compound & space group & system & method & vacuum work function [eV] \\
\hline
ordered Hf$_{1.5}$Zr$_{0.5}$Pd & P4mm, tetragonal & (110) slab, 6.9 Å film & optB88-vdW & 3.50 \\
MgIn$_{8}$ & I4/mmm, tetragonal & (001) slab, 9.8 Å film & r2SCAN+SOC & 3.97 \\